Simulation summary

Eu2In2O2S3 [C2/m] by PBE+U → magnetic moment 1.56 μB per atom
Au3Ag2 [P4/mmm], in the Li3Ag2 lattice by DFT (PBEsol) → calculated band-gap energy 0.00 eV